First-principles data

At the transition-state theory on r2SCAN+rVV10 level, the reaction [C2H3O2]* + Mo(PhEt)2 → [C2H3O2]Mo(PhEt)* + PhEt (Mo(PhEt)2 = bis(ethylbenzene)molybdenum) at a full inhibitor layer of acetic acid (bound by AcOH → C2H3O2* + ½ H2; 5.6 per nm²) on bare TiN(100) (1.78 nm² cell, gas at 10 Pa) (remark: not checked against measurements; with estimated vibrations) shows an activation energy from the local Arrhenius slope for gaseous product desorption at 250 °C of 0.53 eV, a log10(A_des / s⁻¹) for the gaseous product at 250 °C of 16.2 and a log10 k in s⁻¹ for the product desorption step at 250 °C of 11.0.